Computed values

ωB97M-V/SMD//B3LYP-D4 run on aqueous-phase Ge–Ge cleavage reaction of GeH2(GeH3)-GeH3 (a cluster model for Ge) with HF, 6 additional explicit water molecules, 1 M etchant, direct pathway without adduct formation (remark: this method missed its lab check; ωB97M-V's barriers for Ge and SiGe are far above those from measured etch rates) finished: ΔG‡ component at 25 °C from the electronic energy in vacuum = 146.2 kJ mol⁻¹, continuum solvation contribution to the Gibbs energy of activation at 25 °C = -35.8 kJ mol⁻¹, vibrational zero-point term in the activation Gibbs energy at T = 25 °C = -4.5 kJ mol⁻¹, thermal enthalpy term ΔH‡_therm of the Gibbs energy of activation at 25 °C = 4.0 kJ mol⁻¹, activation entropy term −TΔS‡ at 25 °C = 44.6 kJ mol⁻¹
r²SCAN on HSE06 geometries run on hafnon (hafnium silicate), complex of Si on the Hf site and the H interstitial, charge 0, spin 1/2, about C1 symmetry, nucleus: O with 1 Si at 1.61 Å and 1 Hf at 2.15 Å, 2.54 Å from the atom with the most spin (remark: this charge is never the stable one; the sign means little, as η is near 1) finished: CQ(¹⁷O) = -2.24 MHz
HISS + transition-state theory with r²SCAN prefactors run on V_O-2H complex in a-InGaO with In:Ga = 1:2, average over sites (remark: a learned potential made the glass; not checked against measurements; only 4 of 8 sites gave a value; a larger cell would probably lower r2SCAN's barrier at some sites) finished: log₁₀(k/s⁻¹), 2 M–H → M–H + hydroxyl via the lowest barrier, charge state 0, 100 °C = -2.5, log₁₀(k/s⁻¹), 2 M–H → M–H + hydroxyl via the lowest barrier, charge state 0, 250 °C = 2.0, log₁₀(k/s⁻¹), 2 M–H → M–H + hydroxyl via the lowest barrier, charge state 0, 400 °C = 4.5
HSE06 ΔSCF on r²SCAN+rVV10 geometries run on α-cristobalite SiO2(101) slab with single (Q3) silanols at a coverage of 4.9 nm⁻², Cu atom (in CuH3N2; bonded to N, and to O of the surface) of the adsorbed product of the step O-Cu(hfac)* + N2H4 → O-Cu(NHNH2)* + Hhfac (earlier: Cu(hfac)2 binds at O-H and loses hfac as Hhfac), at a coverage of 0.61/nm² (remark: not checked against measurements; the product may have lower forms; less sure for a transition metal in a compound) finished: core-level Cu 2p3/2 binding-energy shift (relative to Cu bonded to 2 O and 2 C in gaseous Cu(hfac)(vtms)) = -0.45 eV
HISS run on F_i near the SiO2/Si(001) interface in model 2, 1.3 Å into the Si from interface 1, bonded to 2 Si at charge +1, bonded to 1 Si at charge -1 (remark: one site in one model; a metastable level in HSE06; includes a wider rearrangement of the stack; its rebonding leaves an atom further out short of a bond; the defect moves or rebonds away from this site; its depth differs with its charge; the same calculation in HSE06 missed its lab check) finished: 0/-1 trap level above the silicon valence band edge = 0.76 eV
LDA run on neodymium-doped GaN, hexagonal BN-like polymorph with planarity enforced, 25% cation-site doping, fully relaxed, single Ga36Nd12N48 SQS (remark: the same calculation in HSE06 missed its lab check; 4f levels left out) finished: calculated band-gap energy (counting any defect levels) = 0.90 eV
LDA run on monoclinic (P21/c) HfO2 with Sc on 12.5% of the cation sites and Mo on 6.25% of the cation sites, stress-free, one quasi-random Hf26Sc4Mo2O64 cell finished: tr(ε^S)/3 (static, relative) = 19.1, smallest principal component of the clamped static dielectric tensor = 15.3, middle eigenvalue of the static dielectric tensor at fixed strain = 19.8, highest principal static relative permittivity at constant strain = 22.1
BEEF-vdW on rev-vdW-DF2 geometries run on bare anatase TiO2(101), ordered monolayer of the phosphonic acid C7H9O3P (R-PO(OH)2 → RPO3H* + H*, R = benzyl, H* on a surface anion), 5.17 molecules per nm², 2 per cell (remark: this kind of calculation missed its lab check; such changes were mostly too negative; protons moved, so the layer isn't quite the equation's product) finished: ΔΦ (vacuum level shift, no band bending) = -1.20 eV